DFT results

r2SCAN gives an O atom (neighbours Ga at 1.84 Å (which has 5 O), Ga at 1.89 Å (5 O), In at 2.13 Å (6 O); 2.68 Å from the defect) at an O vacancy holding two H (charge 0; as two H on metals; the missing O was bonded to 1 Ga and 3 Zn; nearest metals Zn at 1.7 Å, Zn at 1.9 Å, Zn at 1.9 Å, Ga at 2.4 Å and In at 3.5 Å) in amorphous In-Ga-Zn oxide (In:Ga:Zn = 1:2:1) (remark: not checked against measurements; a learned potential made the glass; includes a lasting rearrangement of the glass; with the core hole its sign may differ) an initial-state O 1s core-level shift (CLS) from the mean O binding energy in the defect-free film of -0.87 eV and an initial-state ΔBE(O 1s) vs. the same atom without the defect of -0.98 eV. rev-vdW-DF2//r2SCAN+rVV10 predicts that the reaction H(g) → H(surface) on initially bare Cu(111), after adsorbing 9.1 H per nm² (0.66 nm² cell) (remark: r2SCAN+rVV10 missed its lab check) has a mean reaction energy between zero coverage and this coverage of -2.64 eV. B2GP-PLYP-D3(BJ)//ωB97X-D3(BJ) predicts that the electron-impact fragmentation of GaCl2(NSi2H6) gas into the cation GaCl(NSi2H6)⁺ and the atomic anion Cl⁻ (remark: not checked against measurements) has a thermodynamic threshold (T = 0 K) of 7.99 eV. ωB97M-V with measured sublimation enthalpies gives the reaction Rh(EtCp)(CO)2(g) → Rh(s) + 19/20 cyclo[C(CHCH3)CHCHCHCH](g) + 2 CO(g) + 7/20 CH4(g) (remark: this method missed its lab check) a change in enthalpy on reaction, ΔH, at 298 K of 1.06 eV. LAK gives intermetallic Pt3Al in I4/mcm (after r2SCAN structural relaxation) (remark: the lattice has imaginary phonons at 295 K in one or more functionals) a mean Fermi velocity v_F of 5.03 ×10⁵ m/s. ωB97X-D3(BJ) gives the reactant complex of the gas-phase reaction Ru(dmbd)(CO)2 + Si(OH)(NH2)3 → RuH(OSi(NH2)3)(dmbd)(CO)2 (singlet; second reactant: a molecular model of a silanol on nitride; surface modeled: silicon nitride; dmbd: 2,3-dimethylbutadiene) a r(H–O) of the scissile bond of 0.97 Å, a hydrogen-oxygen bond order from Mayer analysis for the bond that the reaction breaks of 0.89, a Ru–H distance (bond formed in the reaction) of 2.89 Å, a Mayer bond order for the ruthenium–hydrogen bond established in the course of the reaction of 0.00, a Ru–O distance (bond formed in the reaction) of 3.51 Å and a Mayer bond order for the ruthenium–oxygen bond established in the course of the reaction of 0.00. r2SCAN-D4//ωB97X-D3(BJ) predicts that the gas-phase ligand exchange RhCl(CO)2 + SiH(CH3)3 → RhH(CO)2 + SiCl(CH3)3 (remark: not checked against measurements) has a ΔH_TS (298 K, singlet, step 1 of 2, vs. separated reactants) of -98.9 kJ mol⁻¹. PBEsol on HSE06 geometries predicts that C at the O position (C_O) in ferroelectric orthorhombic HfO2 (charge -1, spin 1/2, on the O site with 4 Hf at a mean 2.18 Å, about C1 symmetry, nucleus: Hf with 6 O at 2.04 to 2.28 Å and 1 C at 2.19 Å, 2.19 Å from the atom with the most spin) (remark: the electron may be partly the host's own; the isotropic part lacks core polarization) has an isotropic hyperfine coupling constant of ¹⁷⁷Hf of 49.1 MHz and a ¹⁷⁷Hf anisotropic hyperfine parameter b (A∥ = a + 2b) of 6.97 MHz. PBEsol predicts that W at the Al position (W_Al) in theta-CuAl2 in I4/mcm (remark: not checked against measurements) has a lowest eigenvalue of the elastic dipole tensor (positive for lattice expansion) of -4.2 eV, an intermediate eigenvalue of the elastic dipole tensor (positive for lattice expansion) of -2.0 eV and a maximum eigenvalue of the elastic dipole tensor P_ij (positive = expansive) of -1.0 eV. LAK on r2SCAN geometries predicts that an O atom (of a hydroxyl; neighbours In at 2.12 Å (which has 6 O), Zn at 2.13 Å (5 O), In at 2.31 Å (6 O); H at 0.973 Å; 0.97 Å from the defect) at interstitial H (charge -1; as a hydroxyl; nearest metals In at 2.5 Å, Zn at 2.6 Å, In at 2.7 Å, In at 2.7 Å and In at 3.0 Å) in a-In–Ga–Zn–O with cation ratio In:Ga:Zn = 4:1:1 (remark: such values missed their lab check; a learned potential made the glass; it may ionize in a larger cell; metals trap two of the electrons, and in HSE06 such forms are almost never as stable as charge +1) has a ¹⁷O quadrupole coupling C_Q (eQV_zz/h) of -6.03 MHz and a η_Q of 0.27. RPBE on r2SCAN+rVV10 geometries predicts that single Rh atom on freestanding 1T-TiS2 monolayer with one S vacancy in the top S layer (remark: not checked against measurements; a trap on the path costs more to leave) has a crossing barrier from the upper face to the lower face, with the landed adatom as initial state of 1.02 eV and an energy barrier for penetration through the sheet from below, measured from the landing site of 1.54 eV. r2SCAN+rVV10 predicts that MoCl5 adsorbed on a full inhibitor layer of butanal (bound by butanal → C4H7O* + ½ H2; 5.6 per nm²) on TiN(100) (clean surface) (A = 1.78 nm² per cell) (remark: the adsorbed precursor is ionized, so this holds only at about one per cell) has a shortest distance from the molecule's Cl to an inhibitor's H of 2.61 Å, a h(Mo) of the precursor above the uppermost heavy atom of the unperturbed layer of 0.4 Å and a total Bader charge of the adsorbed molecule of -0.77 e. r2SCAN gives an O atom (bonded to 2 In and 1 Ga; 3.28 Å from the defect) at interstitial H (charge +1; as a hydroxyl; nearest metals Ga at 2.4 Å, In at 2.5 Å, Zn at 2.8 Å, Ga at 2.9 Å and In at 3.4 Å) in a-In–Ga–Zn–O with cation ratio In:Ga:Zn = 2:2:1 (remark: such values missed their lab check; a learned potential made the glass; the sign means little, as η is near 1) a ¹⁷O quadrupole coupling C_Q (eQV_zz/h) of -4.38 MHz and a η_Q of 0.94. binary-encounter-Bethe (BEB) theory on Hartree-Fock orbitals with an ωB97M-V threshold predicts that gaseous Ru(PhEt)(C4H6) (name: (butadiene)(ethylbenzene)ruthenium) (remark: not checked against measurements; Hartree-Fock's electronic state may differ from DFT's) has a total electron-impact ionization cross section at 50 eV of 31.7 Å², a total electron-impact ionization cross section at 70 eV of 33.5 Å², a total electron-impact ionization cross section at 100 eV of 32.7 Å², a total electron-impact ionization cross section at 200 eV of 26.0 Å², a total electron-impact ionization cross section at 500 eV of 15.3 Å² and a total electron-impact ionization cross section at 1000 eV of 9.27 Å². HSE06 on r2SCAN+rVV10 geometries predicts that a vacuum-separated ZrO2 (111) slab containing 2 cation planes and constructed from the non-centrosymmetric orthorhombic structure (space group Pca2_1) (bulk P ∥ c, clean slab) (remark: not checked against measurements; the k-mesh can miss a band edge) has an IP of the P+ surface of 7.60 eV, a VBM depth below the vacuum level of the negative polar face of 7.98 eV, an electron affinity of the positive polar surface of 2.36 eV, a χ (P⁻ surface) of 2.74 eV and a calculated E_gap (counting any surface states) of 5.24 eV. detailed balance with unit sticking on r2SCAN+rVV10//rev-vdW-DF2 predicts that C2H2 adspecies on the Al termination of Al3Ta(110) (remark: the same calculation in rev-vdW-DF2 missed its lab check on binding energies) has a log10 k_des(200 °C) in s⁻¹ of -2.4, a log10 k_des(300 °C) in s⁻¹ of 1.0 and a log10 k_des(400 °C) in s⁻¹ of 3.3. HSE06 predicts that one excess H2O in molecular or dissociated (2 OH) form in a-InGaZnO (In/Ga/Zn = 1/4/1) (at a site beside a void where it rests at charge 0 as two hydroxyls, with O bonded to In at 2.10 Å, In at 2.20 Å, and O bonded to Zn at 1.97 Å, In at 2.16 Å, Fermi level at the conduction band minimum, against water vapour) (remark: a learned potential made the glass; not checked against measurements, and a related check on crystals missed; without dispersion; one site in one model) has an E^f (q = 0) of -0.95 eV. HSE06-D3(BJ)//r2SCAN+rVV10 gives the reaction Si3H8(g) → Si2H5* + SiH3* (dissociative adsorption) at the two atoms of one dimer (bare Si and bare Si) on Si(001)-(2×1):H surface, apart from the reacting sites (A = 2.36 nm² per surface cell) (remark: not checked against measurements) a precursor-state adsorption energy before reaction (negative = bound) of -0.89 eV and a reaction energy relative to the separated reactants of -3.04 eV. LAK on r2SCAN geometries predicts that an O atom (bonded to 2 Ga and 1 Zn at 1.83 to 1.92 Å) in amorphous InGaZnO4 (cooled at 270 K/ps) (defect-free, quenched sample 3) (remark: such values missed their lab check; a learned potential made the glass) has a ¹⁷O quadrupole coupling C_Q (eQV_zz/h) of 5.23 MHz. r2SCAN predicts that polar orthorhombic (Pca21) HfO2 with Sm on 6.25% of the cation sites and compensating vacancies on 1.56% of the O sites (σ = 0, Hf30Sm2O63 SQS (one configuration), homogeneous P reversal through Pbcm, O anions traversing the metal planes) (remark: the same calculation in r2SCAN+rVV10 missed its lab check; real films switch at far lower fields) has a homogeneous-switching coercive field from the path's steepest slope, forward of 19.1 MV/cm and an ideal coercive field from the steepest point of the switching energy profile, backward of 18.9 MV/cm. HSE06 predicts that host O atom near the interface of a-HfO2 on a-In3GaZn2O8 (2.8 Å into the amorphous In3GaZn2O8 from interface 2, total charge +1, reaction: O-H → H on another O, sought towards the channel's middle) (remark: one path at one site in one model; not checked against measurements) has an activation barrier in the forward direction of 0.04 eV. ωB97M-V//ωB97X-D3(BJ) gives the gas-phase ion-pair formation e⁻ + IrH2Cl → IrHCl⁺ + H⁻ + e⁻ (remark: not checked against measurements) a thermodynamic threshold (T = 0 K) of 11.33 eV. transition-state theory on r2SCAN+rVV10 predicts that an isolated Cu adatom on Mo(110) with 0.25 ML of Cu substituted into the surface layer (remark: not checked against measurements; the added element's arrangement is assumed) has a surface-diffusion hop rate per path, lowest-barrier direction, 25 °C of 110000 s⁻¹, a surface-diffusion hop rate per path, lowest-barrier direction, 100 °C of 3.5e+06 s⁻¹, a surface-diffusion hop rate per path, lowest-barrier direction, 250 °C of 1.7e+08 s⁻¹ and a surface-diffusion hop rate per path, lowest-barrier direction, 400 °C of 1.4e+09 s⁻¹. r2SCAN+rVV10 gives an unsupported (010) thin film of β-phase (C2/m) Ga2O3 with a thickness of 10 cation layers (indexing cell 12.2 Å × 3.0 Å × 5.8 Å, NH3 uptake of 2 per 69 Å² per side) (remark: not checked against measurements) an average net cation charge from Bader analysis in cation layer 1 from the surface, mean of both surfaces of 1.86 e, an average net cation charge from Bader analysis in cation layer 2 from the surface, mean of both surfaces of 1.93 e, an average net cation charge from Bader analysis in cation layer 3 from the surface, mean of both surfaces of 1.95 e, an average net cation charge from Bader analysis in cation layer 4 from the surface, mean of both surfaces of 1.96 e and an average net cation charge from Bader analysis in cation layer 5 from the surface, mean of both surfaces of 1.96 e.